Simulation summary

According to LDA (VWN), iron on the cobalt site (site 3 of 3) in Co$_3$NiSi$_4$ (P4/mmm, #123) (16.7% Fe) has a DOS near E$_F$ (about ±0.4 eV) of 0.696 states/eV per atom, a spin polarisation of the electronic states near the Fermi level of -12.30 %, a total spin moment m$_s$ of the cell of 2.002 μ_B and a largest atomic spin magnetic moment of 0.819 μ_B. At the DFT-PBEsol level, YNi$_2$Cu$_4$ (101) (I4/mmm, #139) (7.6 Å film) shows a surface energy of 1.95 J m⁻². According to DFT (r2SCAN), CuMoO$_4$-III (P$\bar{1}$, #2) (remark: not the ground state) has a DOS near E$_F$ (about ±0.4 eV) of 0.037 states/eV per atom, a spin polarisation of the electronic states near the Fermi level of -23.54 % and a largest atomic spin magnetic moment of 0.686 μ_B. At the vdW-DF3-opt1 level, La$_2$Ir$_2$Al$_2$Ga (C2/m, #12) shows an average volume per atom of 20.5 Å³/atom. At the hybrid DFT (HSE06) level, the neutral scandium vacancy (next to 2 Sc, 4 Si and 8 Zn) in Sc$_2$Zn$_3$Si (Fmmm, #69) (36-atom cell) shows a DOS near E$_F$ (about ±0.4 eV) of 0.397 states/eV per atom. At the DFT (r2SCAN) level, silicon on the gallium site (next to 2 Ga, 3 Hf and 4 Zr) in ordered Hf$_{0.5}$Zr$_{0.5}$Ga (Cc, #9) (1 in 16) shows a DOS near E$_F$ (about ±0.4 eV) of 0.507 states/eV per atom. At the rev-vdW-DF2 level, ordered Ba$_{0.5}$Ca$_{1.5}$LaN$_2$ (Pm, #6) shows a formation enthalpy of -1.07 eV per atom. At the DFT (LDA) level, Cu$_2$C$_3$S$_3$ (P$\bar{1}$, #2) (remark: doubtful: the average over energy may be far from the value at the Fermi level itself, and can even change the other way) shows a DOS near E$_F$ (about ±0.4 eV) of 0.222 states/eV per atom. At the DFT-PBEsol level, HfO$_2$ (Pmn2$_1$, #31) shows a formation enthalpy of -3.53 eV per atom. When HfO2 (phase not stated) is measured, the formation enthalpy is -271 kcal/mol (298 K). At the HISS level, a neutral Ti interstitial in Ba2TiSnO6 (Fm-3m) (40-atom cell) (remark: doubtful: a hybrid seldom loses a moment, so this one has probably kept a false state from its start) shows a calculated maximum gap around the Fermi energy of 2.301 eV, a calculated E$_{LUMO}$ − E$_{HOMO}$ of 2.301 eV, a total spin moment m$_s$ of the cell of 0.000 μ_B and a largest atomic spin magnetic moment of 0.703 μ_B. At the DFT-PBEsol level, Y substituting for Ba in BaOsF6 (R-3m) (1 in 4) shows a calculated maximum gap around the Fermi energy of 2.061 eV and a calculated E$_{LUMO}$ − E$_{HOMO}$ of 0.000 eV. According to optPBE-vdW, ordered CoIn$_{0.2}$Al$_{0.8}$ (101) (P4/mmm, #123) (11.1 Å film) (remark: doubtful: it includes the strain energy of another functional's geometry) has a surface energy of 2.35 J m⁻².